Simulation summary

HfRhNi4 [F-43m] by HSE06 → D(E) averaged from about 0.4 eV below to about 0.4 eV above E$_{F}$ 0.639 states/eV per atom
PtAuAg$_{2}$(11$\bar{2}$0) slab [P$\bar{6}$m2], 8.4 Å thick by PBEsol → surface energy γ 1.5 J/m^2